Simulation summary

Within DFT-r2SCAN, the (213̄0) surface plane of hexagonal Y₆FeBi₂ (P6̄2m) is found to have a surface energy of 0.90 J/m2. Within DFT-r2SCAN, hexagonal TaRhGa (P6̄2m) is found to have a net moment of 0.00 μB/atom. L12 ScGa₃ (Pm3̄m) was studied in DFT-r2SCAN, where its energy of formation equals -0.51 eV/atom. hexagonal Ti₃₅Sn (P6̄m2) was studied in DFT-r2SCAN, where its density equals 4.76 g/cm³, its energy above competing phases equals 33 meV/atom, its cohesive energy equals 4.66 eV/atom and its states at Fermi level equals 0.92 per eV per atom. hexagonal BaPd₃Cu₂ (P6/mmm) was studied in DFT-PBEsol, where its volume equals 17.6 Å³/atom. Within r²SCAN+rVV10, tetragonal Ga₂SiSe (I4̄2d) is found to have a bulk modulus of 66 GPa. Within r²SCAN+rVV10, monoclinic In₆Se₇ (P2₁/m) is found to have an energy of formation of -0.64 eV/atom. Within r²SCAN+rVV10, monoclinic Tl₂ZrTe₃ (P2₁/m) is found to have an energy of formation of -0.71 eV/atom. monoclinic K₂SrZn₂O₄ (C2/m) was studied in DFT-r2SCAN, where its volume equals 16.9 Å³/atom. trigonal CeAgZnAs₂ (P3m1) was studied in r²SCAN+rVV10, where its energy of formation equals -0.76 eV/atom. Within DFT-PBEsol, tetragonal YZrSb (I4/mmm) is found to have a shear modulus of 45 GPa and a Young's modulus of 115 GPa. Within HSE06 with spin-orbit coupling where it matters, over all directions, orthorhombic InGa₂N₃ (Cmc2₁) is found to have a mean electron mass of 0.17 m_e. monoclinic Ti₄TaMo (C2/m) was studied in DFT-r2SCAN (remark: the magnetic order is undecided), where its largest atomic moment equals 0.22 μB, its magnetisation equals 0.00 T, its size of the spin polarisation at Fermi level equals 0.00 % and its lead of parallel spins over the best other order equals 0.0 meV per magnetic atom. Within the study of a defect in HSE06 (with r²SCAN's lattice and size correction), F at the O position in cristobalite-type germanium dioxide (P4₁2₁2) is found to have a defect's donor level by HSE06, below the conduction-band bottom of 1.59 eV, a defect's acceptor level by HSE06, above the valence-band top of 3.94 eV and a defect's deepest level by HSE06, from the nearer band edge of 1.59 eV. Within DFT-r2SCAN, the (130) surface plane of orthorhombic ZrMoMn (Cmcm) is found to have a surface energy of 2.31 J/m2. monoclinic Ba₂₄Cr₇O₄₄(SO₄) (Cm) was studied in DFT-HSE06, where its theoretical band gap with spin-orbit coupling equals 1.86 eV.